{"formula": "trigonal PtCu₅Al₄", "sg": "#156", "case": "ε_biax = -1.2% in the (0001) plane", "xc": "r2SCAN+D3(BJ)-ATM+SOC", "remark": "doubtful", "D(E) averaged from about 0.2 eV below to about 0.2 eV above EF [states/eV per atom]": 0.288}
{"formula": "cubic Ba₂FeH₆", "sg": "#225", "xc": "HSE", "theoretical direct band gap [eV]": 3.601, "median energy of optical transitions [eV]": 8.451}
{"formula": "tetragonal Ba₂Fe₂OSe₂Br₂", "sg": "#139", "xc": "CHGNet 0.3.0 (machine-learned potential)", "lowest optical phonon frequency at Γ (imaginary shown as negative) [cm⁻¹]": 50.01}
{"formula": "orthorhombic CoPdNi", "sg": "#44", "case": "ε_biax = +1.6% in the (001) plane", "xc": "SOGGA", "cell volume per atom [Å^3/atom]": 12}
{"formula": "rhombohedral Co₃Ga₂Al₂", "sg": "#166", "xc": "DFT-LDA", "theoretical bandgap [eV]": 0.0}
{"formula": "trigonal NbMo₃CN₃", "sg": "#156", "case": "+2.4% (0001) biaxial strain, out-of-plane dimension fixed", "xc": "LAK", "D(E) averaged from about 0.2 eV below to about 0.2 eV above EF [states/eV per atom]": 0.333}
{"formula": "tetragonal Zr₃MoC₄", "sg": "#139", "xc": "r2SCAN+SOC", "D(E) averaged from about 0.2 eV below to about 0.2 eV above EF [states/eV per atom]": 0.351}
{"formula": "monoclinic NiOF₃", "sg": "#12", "case": "-0.8% strain applied along the [010] axis", "xc": "r2SCAN+rVV10", "remark": "doubtful", "strain energy per atom [meV per atom]": 0.278}